DFT results

## iron chromium sulfide (FeCr2S4) (P-3m1, no. 164)
r²SCAN results
formation enthalpy: -0.9 eV per atom
experimental value: FeCr2S4 (daubreelite, Fd-3m): formation enthalpy -566.8 kJ/mol (298.15 K)

## Hf-Co-Cu-Al compound HfCoCuAl4 (P4/mmm, no. 123), non-spin-polarized
r²SCAN results
formation enthalpy: -0.4 eV per atom

## lithium iron molybdenum oxide (Li4Fe3MoO8) (R-3m, no. 166)
r2SCAN+U results
cell volume per atom: 9 Å^3/atom

## La-Cu-In compound LaCuIn (P-62m, no. 189)
r²SCAN results
formation enthalpy: -0.5 eV per atom

## manganese titanium sulfide (MnTi3S6) (R-3, no. 148)
r2SCAN+rVV10 results
formation enthalpy: -1.5 eV per atom

## TlOs(PO4)2 (P-3)
r²SCAN results
net spin moment: 0.0 Bohr magnetons per atom

## LaPaO4 (R-3m)
r²SCAN results
calculated energy gap: 3.6 eV

## CsRhO2 (P63/mmc)
HSE06 results
calculated direct gap E_g^dir: 3.27 eV

## Br3Mg2MnP (P3m1, no. 156)
r²SCAN results
crystallographic density D_x: 3.63 g cm⁻³
ΔE vs. competing phases: 10 meV atom⁻¹
E_coh per atom: 3.33 eV per atom

## Cs2Cu3HfF12 (R-3m)
r²SCAN results
cell volume per atom: 17 Å^3/atom

## calcium lanthanum aluminum oxide (CaLaAlO4) (I4mm, no. 107)
r²SCAN results
formation enthalpy: -3.5 eV per atom

## Zr-Mo-Be compound ZrMo2Be2 (P4/mbm, no. 127)
r²SCAN results
modulus of rigidity: 110 GPa
Young's modulus (Y): 272 GPa

## palladium platinum chloride (PdPt2Cl6) (P21/c, no. 14)
HSE06 results
calculated energy gap: 2.0 eV

## manganese rhodium aluminum silicide (Mn2Rh4AlSi) (P4/mmm, no. 123), pair: Al Mn
PET-OMATPES, in a cluster expansion on structures that the potential relaxed and DFT didn't results
remark: or higher
complete disordering temperature (MLIP-based cluster expansion): 4000 K

## barium indium phosphide (BaIn2P2) (P63/mmc, no. 194)
PBE results
formation enthalpy: -0.6 eV per atom

## Mg2Ni3GaO8 (R3m)
r²SCAN results
formation enthalpy: -1.8 eV per atom